{"compound": "Zr5TiZn4", "space_group": "P4/mmm", "method": "r2SCAN", "bulk resistivity times mean free path along the axis where the product is largest [×10⁻¹⁶ Ω m²]": 38.1}
{"compound": "Fr3 O8 S2", "space_group": "C2/m", "method": "HSE06", "calculated direct gap E_g^dir [eV]": 0.57, "calculated E_g (with SOC) [eV]": 0.57}
{"compound": "N4 V1 Zr4", "space_group": "I4/m", "method": "r2SCAN", "Zr 4d projected DOS at the Fermi level (states/eV per Zr atom)": 0.23, "V 3d projected DOS at the Fermi level (states/eV per V atom)": 0.38, "N 2p projected DOS at the Fermi level (states/eV per N atom)": 0.054}
{"compound": "Rb2TlPaTe4", "space_group": "P2/m", "method": "HSE06", "calculated bandgap energy [eV]": 1.2}
{"compound": "Au4 Ca3 Sn2", "space_group": "C2/m", "method": "r2SCAN", "formation energy per atom [eV atom⁻¹]": -0.8}
{"compound": "Dy1 Ho2 O6 Rb3", "space_group": "C2/m", "method": "r2SCAN shifted to the HSE06 gap", "remark": "4f levels left out", "photon energy at which the direct absorption coefficient reaches 1 μm⁻¹ [eV]": 5.27, "calculated E_onset − E_g [eV]": 0.17, "photon energy at which the direct absorption coefficient reaches 10 μm⁻¹ [eV]": 5.57, "linear absorption coefficient (direct transitions, 589 nm) [per μm]": 0.00, "ideal solar cell efficiency for a 0.5 μm thick absorber with direct absorption only [%]": 0.0}
{"compound": "Cr1 Ni2 Pt3", "space_group": "Cmmm", "method": "r2SCAN", "Cr 3d projected DOS at the Fermi level (states/eV per Cr atom)": 0.72, "Ni 3d projected DOS at the Fermi level (states/eV per Ni atom)": 1.44, "Pt 5d projected DOS at the Fermi level (states/eV per Pt atom)": 0.56}
{"compound": "Au5 Cu1 Ga4", "space_group": "C2/m", "method": "r2SCAN", "NN Cu–Ga separation [Å]": 2.47, "NN Au–Ga separation [Å]": 2.57}
{"compound": "B1 Gd1 N2", "space_group": "R-3c", "method": "r2SCAN", "formation energy per atom [eV atom⁻¹]": -1.6}
{"compound": "Na3 Ni1 O9 Os2", "space_group": "P-3m1", "method": "r2SCAN+U", "cell volume per atom [Å^3/atom]": 11}
{"compound": "C2 Cu1 Ga1 Ti4", "space_group": "P-6m2", "method": "r2SCAN", "unscreened Drude plasma energy [eV]": 3.43, "unscreened plasma energy (minimum over polarisation directions) [eV]": 2.13, "energy of the lowest-lying plasmon [eV]": 15.81, "total solar absorptance of an opaque surface [%]": 47, "visible light transmission (VLT) through a 10 nm film [%]": 28, "hyperbolic bandwidth [eV]": 0.00}
{"compound": "CaMgTi2O6", "space_group": "C2/c", "method": "r2SCAN", "cell volume per atom [Å^3/atom]": 14}